Ag6NiRh2Au3 [Cmmm]; PET-OMat-S (machine-learned potential); transverse wave speed cT in a polycrystalline solid: 1.605 km/s; elastic Debye temperature θD: 211.3 K
Y2RhNiAl [Imm2]; PET-OMat-S (machine-learned potential); Hill shear modulus: 32.75 GPa; polycrystalline Young's modulus (Hill): 88.23 GPa; νH: 0.347; longitudinal wave speed cL in a polycrystal: 4.747 km/s; transverse wave speed cT in a polycrystalline solid: 2.296 km/s; elastic Debye temperature θD: 285.0 K
Y2CoAl4Ge2(101) [I4/mmm], 8.0 Å thin film; PBEsol; γ_surf: 1.6 J m⁻²
Ba2GeO2S2(010) [P2_1/m], 6.1 Å thin film; PBEsol; γ_surf: 0.3 J m⁻²
AgF2H [R-3m], neutral F vacancy defect, vs. pure elements, 32 atoms/cell; PBEsol; E_f: 3.8 eV
Co4Cu [P-6m2]; MACE-MPA-0 (machine-learned potential); B0: 180 GPa
Ti3SiC [Cmcm], Mo on the Ti site (14-fold site), 1 of 18 replaced; r2SCAN; electronic density of states near the Fermi level (within about 0.4 eV): 0.527 states/eV per atom
Sc2RuZn4(100) [P4/nmm], 6.7 Å thin film; HSE06; electronic density of states near the Fermi level (within about 0.2 eV): 0.360 states/eV per atom
Co2Sb3 [R-3c], neutral interstitial N atom, 30-atom supercell; HSE06 (remark: doubtful: the average over energy may be far from the value at the Fermi level itself, and can even change the other way); electronic density of states near the Fermi level (within about 0.4 eV): 0.427 states/eV per atom
Pt9InSn2 [P4/mmm], neutral Pt vacancy defect (site 3 of 4), vs. pure elements, 24 atoms/cell; AM05 (remark: doubtful: it includes the strain energy of another functional's geometry); E_f: 1.4 eV
CdHg2STe2 [C2], neutral Te vacancy defect, vs. pure elements, 24 atoms/cell; MACE-MPA-0+D3(BJ) (machine-learned potential); E_f: 1.3 eV
Al2GeSe(110) [I-42d], 10.1 Å thin film; r2SCAN; ionisation energy: 5.2 eV
CdHg4Se4Te [I-4m2]; r2SCAN; volume: 31 Å³ per atom
AgAuAl2O4(11-20) [P-6m2], 7.2 Å thin film; mBEEF (remark: doubtful: it includes the strain energy of another functional's geometry); γ_surf: 1.2 J m⁻²
Fe3CoNi6(010) [P2_1/m], 6.0 Å thin film; PBEsol; work function: 5.1 eV
La4PdAg3 [Pmm2], neutral La interstitial, 32-atom cell, from the pure elements; r2SCAN+SOC (remark: doubtful: it includes the strain energy of another functional's geometry); E_f: 1.5 eV